First-principles data

We ran r2SCAN meta-GGA on the (110) surface plane of PtRh₅ in P4/mmm (thickness t = 5.7 Å) and found that its work function is 5.1 eV. We ran HSE06 hybrid DFT on P(C) in Pt₂LaB₂C in I4/mmm (1-in-5 replacement) and found that its density of states within about 0.4 eV of the Fermi level is 0.291 states/eV per atom.